r2SCAN predicts that La4Ni3O10 (Cmce) has a heat of formation of -2.69 eV per atom.